amorphous SiO<sub>2</sub> film surface with an areal OH density of 4.1/nm², reaction O-[C4H12NSi]* + Ru(EtCp)2 → O-Ru(EtCp)* + [C4H12NSi]EtCp (Ru(EtCp)2 = bis(ethylcyclopentadienyl)ruthenium) at a full inhibitor layer of bis(dimethylamino)dimethylsilane (bound by SiMe2(NMe2)2 + H* → SiC4H12N* + C2H7N; 2.1 per nm²), less one molecule per cell,, at a gas pressure of 10 Pa, in a 1.45 nm² simulation cell | transition-state theory on HSE06-D3(BJ)//r2SCAN+rVV10 (remark: not checked against measurements; a higher saddle may lie on the way; an unconfirmed saddle; one patch of a glass that a learned potential made; the reference layer relaxed to a lower form; the slab has a lower form; with estimated vibrations) | log₁₀ of the net reaction rate per surface site (s⁻¹) at 150 °C, side reactions ignored: -43.0 | log₁₀ of the net reaction rate per surface site (s⁻¹) at 250 °C, side reactions ignored: -35.5 | log₁₀ of the net reaction rate per surface site (s⁻¹) at 350 °C, side reactions ignored: -30.3